dissociation of an isolated GeF4(PH3) molecule into GeF3(PH3) and F⁻ upon capture of a free electron; B2GP-PLYP-D3(BJ)//ωB97X-D3(BJ) (remark: not checked against measurements); E_th (thermochemical, 0 K) 1.75 eV